Calculated properties

Compound & Symmetry & Case & Functional & Remark & Result \\
\hline
magnesium metagermanate & P2$_{1}$/m & for T = 300 K & r2SCAN+rVV10 & - & lattice thermal conductivity along the a axis 15 W m⁻¹ K⁻¹; κ$_{L}$,b 39 W m⁻¹ K⁻¹; lattice thermal conductivity along [001] 5.5 W m⁻¹ K⁻¹ \\
KPr(SeO$_{4}$)$_{2}$ & P2$_{1}$/c & for T = 300 K & DFT (r2SCAN) & - & lattice thermal conductivity along the a axis 0.70 W m⁻¹ K⁻¹; κ$_{L}$,b 1.3 W m⁻¹ K⁻¹; lattice thermal conductivity along [001] 1.2 W m⁻¹ K⁻¹ \\
Ga$_{2}$TeS$_{4}$ & I4/m & for T = 600 K & r2SCAN+rVV10 & - & lattice thermal conductivity (k$_{L}$) 3.1 W m⁻¹ K⁻¹; lattice thermal conductivity without isotope scattering 3.1 W m⁻¹ K⁻¹; κ$_{lat}$ (grain size 100 nm) 2.2 W m⁻¹ K⁻¹; phonon thermal diffusivity 1.8 mm²/s; C$_{V}$/V 1.75 MJ/(m³ K); heat-capacity-weighted anharmonic linewidth (% of frequency) 3.9 \\
Pd$_{2}$CrO$_{6}$ & P-1 & for T = 600 K & r2SCAN+rVV10 & - & lattice thermal conductivity (k$_{L}$) 9.6 W m⁻¹ K⁻¹; lattice thermal conductivity without isotope scattering 9.7 W m⁻¹ K⁻¹; κ$_{lat}$ (grain size 100 nm) 7.3 W m⁻¹ K⁻¹; phonon thermal diffusivity 2.8 mm²/s; C$_{V}$/V 3.40 MJ/(m³ K); heat-capacity-weighted anharmonic linewidth (% of frequency) 3.1 \\
Y3AlVS7 & P63 & at 600 K & DFT (r2SCAN) & - & lattice thermal conductivity along the a axis 0.97 W m⁻¹ K⁻¹; κ$_{L}$,b 0.97 W m⁻¹ K⁻¹; lattice thermal conductivity along [001] 1.6 W m⁻¹ K⁻¹ \\
Ba$_{5}$Se$_{4}$S & Immm & for T = 300 K & r2SCAN+rVV10 & - & lattice thermal conductivity along the a axis 6.2 W m⁻¹ K⁻¹; κ$_{L}$,b 6.0 W m⁻¹ K⁻¹; lattice thermal conductivity along [001] 4.7 W m⁻¹ K⁻¹ \\
CrW$_{3}$S$_{8}$ & P-6m2 & for T = 600 K & r2SCAN+rVV10 & metallic, and in good metals electrons carry most of the heat; the lattice part leaves out scattering by electrons, so may be too high & lattice thermal conductivity along the a axis 77 W m⁻¹ K⁻¹; κ$_{L}$,b 77 W m⁻¹ K⁻¹; lattice thermal conductivity along [001] 0.59 W m⁻¹ K⁻¹ \\
CaLaCoNbO6 & Pc & at 300 K & r2SCAN+U & - & lattice thermal conductivity along the a axis 3.1 W m⁻¹ K⁻¹; κ$_{L}$,b 2.6 W m⁻¹ K⁻¹; lattice thermal conductivity along [001] 3.0 W m⁻¹ K⁻¹ \\